DFT results

B3LYP run on In₈Bi₈CaSr₇Ba₈O₄₈ (P1, No. 1) finished: clamped-ion dielectric permittivity ε(∞) = 4.77
r2SCAN run on two-layer pseudowollastonite (calcium metasilicate) finished: clamped-ion dielectric permittivity ε(∞) = 2.72, wavenumber of the lowest optical phonon at the Γ point = 77 cm^-1, highest Γ-point phonon frequency including LO–TO splitting = 1171 cm^-1
HSE06 run on mercury molybdenum oxide Hg₃Mo₂O₉ (P2₁/m, No. 11) finished: clamped-ion dielectric permittivity ε(∞) = 3.05, wavenumber of the lowest optical phonon at the Γ point = 11 cm^-1, highest Γ-point phonon frequency including LO–TO splitting = 1019 cm^-1
HSE06, on the structure from r²SCAN+U run on strontium copper iron oxide Sr₇Cu₁₆FeO₂₄ (Cm, No. 8) finished: clamped-ion dielectric permittivity ε(∞) = 4.67
r2SCAN run on PbB4O7 (Pmn21) finished: clamped-ion dielectric permittivity ε(∞) = 3.70, wavenumber of the lowest optical phonon at the Γ point = 49 cm^-1, highest Γ-point phonon frequency including LO–TO splitting = 1333 cm^-1
HSE06 run on ZrHf₂GeO₈ (I4̄2m, No. 121) finished: clamped-ion dielectric permittivity ε(∞) = 4.35, wavenumber of the lowest optical phonon at the Γ point = 84 cm^-1, highest Γ-point phonon frequency including LO–TO splitting = 805 cm^-1
r2SCAN run on columbite-type magnesium metavanadate finished: clamped-ion dielectric permittivity ε(∞) = 5.60, wavenumber of the lowest optical phonon at the Γ point = 75 cm^-1, highest Γ-point phonon frequency including LO–TO splitting = 957 cm^-1
HSE06, on the structure from r²SCAN run on beryllium iron oxide Be₁₅FeO₁₆ (Cm, No. 8) finished: clamped-ion dielectric permittivity ε(∞) = 3.06